{"formula": "Si(110) bearing one H per top Si atom, following adsorption of 9.6 H per nm²", "case": "removal of one surface atom as SiH3(g), 1.25 nm² cell", "xc": "rev-vdW-DF2//r2SCAN+rVV10", "remark": "not checked against measurements; a rebuilt layer, which a real surface needn't reach; an upper bound", "minimum removal energy over the sites sampled, any ligands coming from the surface [eV]": 3.27}